DFT results

compound & symmetry & method & result \\
\hline
Sc-Ag-In-Sn compound ScAgInSn & Pmmm & r²SCAN & unscreened Drude plasma frequency ħω_p 5.39 eV; lowest bare plasma energy over all polarisations 4.95 eV; lowest plasmon frequency 12.85 eV; Q_LSP (−ε′/ε″) at 633 nm 0.40; solar-weighted absorptance of an optically thick sample 37 %; VLT (10 nm film) 21 % \\
Sc₃MgN (scandium magnesium nitride) & P2₁/m & r²SCAN & average Bader volume of Sc 17.8 Å³; average Bader volume of Mg 25.8 Å³; average Bader volume of N 15.1 Å³ \\
C₁₂H₁₃IN₂O₄ & P2₁ & r2SCAN+rVV10 & me* 3.80 m₀ \\
Mg2OSe & Pmmn & r2SCAN with spin–orbit coupling & hole-band spin splitting 0.00 meV; linear-in-k valence-band spin-splitting parameter 0.00 eV Å; spin splitting ΔCB 0.00 meV; conduction-band spin-splitting coefficient α 0.00 eV Å \\
La₃CoGe (lanthanum cobalt germanide) & P2₁/m & r²SCAN & K0 45 GPa \\
Sr₂Ga₂S₅ (strontium gallium sulfide) & Pbca & r2SCAN with spin–orbit coupling & hole-band spin splitting 0.00 meV; linear-in-k valence-band spin-splitting parameter 0.00 eV Å; spin splitting ΔCB 0.00 meV; conduction-band spin-splitting coefficient α 0.00 eV Å \\
CaMnFeC₂ (calcium manganese iron carbide) & I4̄m2 & r²SCAN & unscreened Drude plasma frequency ħω_p 3.75 eV; lowest bare plasma energy over all polarisations 2.77 eV; lowest plasmon frequency 12.16 eV; solar-weighted absorptance of an optically thick sample 54 %; VLT (10 nm film) 43 %; spectral width of the hyperbolic regime 0.00 eV \\
Li₃Tl₃CrBr₈ (lithium thallium chromium bromide) & C2/m & r2SCAN+U+rVV10 & shortest Cr–Br distance 2.59 Å; shortest Li–Br distance 2.72 Å; shortest Tl–Br distance 3.25 Å \\
K₃Mn₂Cl₉ (potassium manganese chloride) & C2/c & r2SCAN+U+rVV10 & net spin moment 0.0 Bohr magnetons per atom \\
Nb5B6 & Cmmm & r²SCAN & volume-normalized absorption cross section of a small nanosphere in water (400–700 nm) 14 μm²/μm³; volume-normalized absorption cross section of a small nanosphere in water (700–1350 nm) 5.3 μm²/μm³ \\
C₁₂H₈BrCuN₂ & P1̄ & r2SCAN+rVV10 & C 2p electron count per atom (filled states) 2.5; barycentre of the filled part of the C 2p band referenced to the valence band edge Ev -6.26 eV; Br 4p electron count per atom (filled states) 5.7; barycentre of the filled part of the Br 4p band referenced to the valence band edge Ev -2.80 eV \\
Y₃PbC (yttrium lead carbide) & Pm3̄m & r²SCAN & Fermi-level density of states 0.45 per eV per atom \\
RbCd(SCN)₃ & P2₁/c & r²SCAN & electron density-of-states effective mass 2.7 m₀; effective density of states in the conduction band at room temperature 1.1e+20 cm⁻³; spacing of the two lowest CBs 0.00 eV; mh* 5.9 m₀; hole density-of-states effective mass 6.8 m₀; effective density of states for holes at room temperature 4.4e+20 cm⁻³ \\
Fr-Ag-Bi compound Fr₂AgBi & Cmcm & r2SCAN+rVV10 & mean Bader charge on francium atoms 0.67 e; mean Bader charge on silver atoms -0.35 e; mean Bader charge on bismuth atoms -0.98 e \\
FeScF₆ (iron scandium fluoride) & Fm3̄m & HSE06 & largest unsigned sphere-projected magnetic moment among iron sites 4.16 Bohr magnetons \\
BiPaS₃ (bismuth protactinium sulfide) & P2₁/m & HSE06 & theoretical minimum direct band gap 0.51 eV; theoretical band gap in the presence of spin-orbit coupling 0.00 eV \\